Computed values

formula & space group & system & functional & calculated band gap [eV] \\
\hline
Ca$_2$Sr$_2$SiGe(100) & Pmn2$_1$, orthorhombic & 9.8 Å film & HSE06@PBE & 0.59 \\
LiNaAsPN$_4$ & I$\bar{4}$, tetragonal & - & HSE06@PBE & 5.47 \\